First-principles data

Co_5 on clean ZrN(100), lowest form found, unreacted with the surface by r2SCAN+rVV10 (remark: this method missed its lab check; the reference is hcp Co, though this method puts fcc lower) => energy per atom relative to the bulk metal 1.11 eV
6-atom Cu nanocluster on the (101) face of α-cristobalite SiO2 carrying 2.4 Me3SiO groups/nm² and 2.4 OH groups/nm², lowest form found, unreacted with the surface by rev-vdW-DF2 (remark: the same calculation in r2SCAN+rVV10 missed its lab check; may include a change of the surface itself; an atom lies within the surface) => energy per atom relative to the bulk metal 1.51 eV, binding energy per atom against free atoms (positive if bound) 2.09 eV, energy to split into adsorbed clusters of 4 and 2 atoms 1.60 eV, energy to split into adsorbed clusters of 3 and 3 atoms 2.75 eV
Co_2 cluster on Si(110):H with each top-layer Si atom bonded to one H, lowest form found, including any reaction with the surface by r2SCAN+rVV10 (remark: this method missed its lab check; it reacts with the surface, and a lower structure may well be missing; the reference is hcp Co, though this method puts fcc lower) => energy per atom relative to the bulk metal 1.56 eV
a 6-atom Pt cluster on TiN(111), with a full layer of NH in the places of the next N, lowest form found, unreacted with the surface by RPBE (remark: the same calculation in r2SCAN+rVV10 missed its lab check; a lower flat form between the capping groups may have been missed; a larger cell may hold a lower, longer shape; an idealized termination) => energy per atom relative to the bulk metal 1.71 eV, binding energy per atom against free atoms (positive if bound) 3.12 eV
Ir_3 on clean InP(110), lowest form found, including any reaction with the surface by rev-vdW-DF2 (remark: the same calculation in r2SCAN+rVV10 missed its lab check; may include a change of the surface itself; an atom lies within the surface; it reacts with the surface, and a lower structure may well be missing) => energy per atom relative to the bulk metal 0.68 eV, binding energy per atom against free atoms (positive if bound) 7.03 eV
2-atom Pt cluster on the clean buckled-dimer Ge(100)-p(2×2) surface, lowest form found, including any reaction with the surface by rev-vdW-DF2 (remark: the same calculation in r2SCAN+rVV10 missed its lab check; may include a change of the surface itself; it reacts with the surface, and a lower structure may well be missing) => energy per atom relative to the bulk metal 0.09 eV
a 3-atom Co cluster on Si0.5Ge0.5(100)-(2×1), with one H on each dimer atom, lowest form found, including any reaction with the surface by r2SCAN+rVV10 (remark: this method missed its lab check; an atom lies within the surface; it reacts with the surface, and a lower structure may well be missing; its magnetic state differs between methods; the reference is hcp Co, though this method puts fcc lower) => energy per atom relative to the bulk metal 1.31 eV
3-atom Au cluster on Ru(0001), with a full layer of H in fcc hollows, lowest form found, unreacted with the surface by r2SCAN+rVV10 (remark: this method missed its lab check) => energy per atom relative to the bulk metal 1.04 eV, binding energy per atom against free atoms (positive if bound) 2.78 eV
a 3-atom Co cluster on Rh(111), lowest form found, unreacted with the surface by r2SCAN+rVV10 (remark: this method missed its lab check; the slab's magnetism may be an artefact; the reference is hcp Co, though this method puts fcc lower) => energy per atom relative to the bulk metal 0.74 eV
Mo_3 supported on hydroxylated α-Al2O3 (0001) with 15.3 bridging OH/nm², lowest form found, unreacted with the surface by r2SCAN+rVV10 (remark: this method missed its lab check) => energy per atom relative to the bulk metal 3.87 eV, binding energy per atom against free atoms (positive if bound) 2.11 eV
5-atom tungsten nucleus on the surface of monolayer MoTe2, lowest form found, unreacted with the surface by r2SCAN+rVV10 (remark: this method missed its lab check) => energy per atom relative to the bulk metal 3.69 eV, binding energy per atom against free atoms (positive if bound) 4.67 eV
adsorbed palladium cluster of 2 atoms on the clean W-terminated WC(0001) surface, lowest form found, unreacted with the surface by r2SCAN+rVV10 (remark: this method missed its lab check; this method wrongly makes the bulk metal magnetic) => energy per atom relative to the bulk metal -0.47 eV